Calculations on F bound to the Si vacancy in TiSi in Pnma (F coordinated by 3 Ti) with RPBE on rescaled r2SCAN geometries (remark: not checked against measurements) yield a binding energy of interstitial F to the vacancy (positive if they attract, without zero-point energy) of 3.33 eV and a binding energy of interstitial F to the vacancy (positive if they attract, with zero-point energy from r2SCAN) of 3.35 eV.

With PBEsol on rescaled r2SCAN geometries, we obtain for F trapped at a vacancy of Ru in Ru2Al3 in I4/mmm (F next to 5 Al) (remark: not checked against measurements) a binding energy of interstitial F to the vacancy (positive if they attract, without zero-point energy) of 3.04 eV and a binding energy of interstitial F to the vacancy (positive if they attract, with zero-point energy from r2SCAN) of 3.05 eV.

Calculations on the F–vacancy complex in Cu in Fm-3m (F coordinated by 12 Cu) with RPBE on rescaled r2SCAN geometries (remark: not checked against measurements) yield a binding energy of interstitial F to the vacancy (positive if they attract, without zero-point energy) of 1.86 eV.

Calculations on F bound to the Ni vacancy in NiSi in Pnma (F coordinated by 2 Si) with PBEsol on rescaled r2SCAN geometries (remark: not checked against measurements) yield a binding energy of interstitial F to the vacancy (positive if they attract, without zero-point energy) of 2.03 eV and a binding energy of interstitial F to the vacancy (positive if they attract, with zero-point energy from r2SCAN) of 2.04 eV.

Calculations on F trapped at a vacancy of Ta in TaN in P-62m (the lowest of the inequivalent Ta sites, F next to 3 Ta and 6 N) with RPBE on rescaled r2SCAN geometries (remark: not checked against measurements) yield a binding energy of interstitial F to the vacancy (positive if they attract, without zero-point energy) of 1.85 eV and a binding energy of interstitial F to the vacancy (positive if they attract, with zero-point energy from r2SCAN) of 1.86 eV.

Calculations on F bound to the Al vacancy in AlTiN2 in I4_1/amd (F next to 1 Al and 2 Ti and 4 N, one Ti atom moved from its own site to a site of Al) with r2SCAN+rVV10 on rescaled r2SCAN geometries (remark: not checked against measurements; the lone vacancy reconstructs, with one Ti atom moved from its own site to a site of Al) yield a binding energy of interstitial F to the vacancy (positive if they attract, without zero-point energy) of 1.43 eV and a binding energy of interstitial F to the vacancy (positive if they attract, with zero-point energy from r2SCAN) of 1.42 eV.

With RPBE on rescaled r2SCAN geometries, we obtain for F bound to the Sc vacancy in ScAl3 in Pm-3m (F coordinated by 3 Al) (remark: not checked against measurements) a binding energy of interstitial F to the vacancy (positive if they attract, without zero-point energy) of 0.90 eV and a binding energy of interstitial F to the vacancy (positive if they attract, with zero-point energy from r2SCAN) of 0.90 eV.

Calculations on F bound to the N vacancy in WN in Pm-3m (fluorine with 4 W and 8 N in its coordination shell) with r2SCAN+rVV10 on rescaled r2SCAN geometries (remark: not checked against measurements; the lowest interstitial has a host atom off its site, which may take a high barrier to reach; in the undisturbed crystal it would dissolve less, bind to vacancies much more strongly and perhaps move faster) yield a binding energy of interstitial F to the vacancy (positive if they attract, without zero-point energy) of 3.32 eV and a binding energy of interstitial F to the vacancy (positive if they attract, with zero-point energy from r2SCAN) of 3.32 eV.

Calculations on F bound to the C vacancy in TaC in Fm-3m (fluorine with 6 Ta and 12 C in its coordination shell) with r2SCAN (remark: not checked against measurements) yield a binding energy of interstitial F to the vacancy (positive if they attract, without zero-point energy) of 4.80 eV and a binding energy of interstitial F to the vacancy (positive if they attract, with zero-point energy) of 4.83 eV.

With PBEsol on rescaled r2SCAN geometries, we obtain for F bound to the N vacancy in Ti2N in P4_2/mnm (F coordinated by 6 Ti) (remark: not checked against measurements) a binding energy of interstitial F to the vacancy (positive if they attract, without zero-point energy) of 0.95 eV and a binding energy of interstitial F to the vacancy (positive if they attract, with zero-point energy from r2SCAN) of 0.94 eV.

With RPBE on rescaled r2SCAN geometries, we obtain for F bound to the Al vacancy in Al3Nb in I4/mmm (most stable of the nonequivalent Al vacancy sites, F with 1 Al and 2 Nb neighbors) (remark: not checked against measurements) a binding energy of interstitial F to the vacancy (positive if they attract, without zero-point energy) of 1.46 eV and a binding energy of interstitial F to the vacancy (positive if they attract, with zero-point energy from r2SCAN) of 1.47 eV.

Calculations on F bound to the Ta vacancy in TaSi2 in P6_222 (F coordinated by 2 Si) with PBEsol on rescaled r2SCAN geometries (remark: not checked against measurements) yield a binding energy of interstitial F to the vacancy (positive if they attract, without zero-point energy) of 2.47 eV and a binding energy of interstitial F to the vacancy (positive if they attract, with zero-point energy from r2SCAN) of 2.50 eV.